Crystal	Symmetry	Case	Method	Remark	Result
gaseous AsCl2	-	name: arsenic dichloride	r²SCAN-D4//ωB97X-D3(BJ)	not checked against measurements; a ground state's spin is unsure	adiabatic electron affinity 1.61 eV; anion vertical detachment energy 1.74 eV
gas-phase protolysis Ru(CH3)Cp(CO)2 + HCl → RuCpCl(CO)2 + CH4	-	-	PBE0-D3(BJ)//ωB97X-D3(BJ)	the same calculation in ωB97M-V missed its lab check on activation energies; one step's saddle wasn't found in DFT	transition-state enthalpy at 298 K (relative to the separated reactants, singlet path, step 1 of 2) 78.0 kJ/mol
carbon	#227	point defect Ru_C, best-case growth conditions for incorporation, μ_Ru = 0 eV and μ_C = 0.12 eV with the elemental standard states as zero	r²SCAN with HSE06 band edges	not converged with the cell's size; the defect may not keep this charge in a larger cell; not checked against measurements	formation energy with Fermi level at valence band top (charge -2) 20.07 eV
hydroxylated m-ZrO2(-111) with 4.5 bridging OH/nm²	-	tricarbonyl(trimethylenemethane)ruthenium adsorbed on a full inhibitor layer of butanethiol (bound by BuSH + OH* → C4H9S* + H2O; 3.0 per nm²), 1.33 nm² slab cell, gas phase at 10 Pa	transition-state theory on HSE06-D3(BJ)//r²SCAN+rVV10	not checked against measurements; with estimated vibrations	log10 of the equilibrium fractional coverage by the intact molecule, ignoring reactions (250 °C) -5.8